Compound & Case & Method & Modification-induced vacuum level shift, measured against the potential deep inside the slab [eV] \\
\hline
HCl-dosed hydroxylated m-HfO₂(001), 7.6 bridging OH/nm² before dosing and 7.6 HCl/nm² adsorbed & cell area 1.05 nm² & RPBE//r²SCAN+rVV10 & 1.37 \\